Simulation summary

## Ba6HfTiO10 (I-42m)
PBE+U results
remark: doubtful: the cell and its end members may not have kept one structure
formation energy referenced to the I4/mcm phases of Ba3TiO5 and Ba3HfO5: 3.216 meV atom⁻¹